[LDA] NiSbSn (R-3m), -1.5% biaxial strain in the (0001) plane: density of states within about 0.2 eV of the Fermi energy = 0.551 states/eV per atom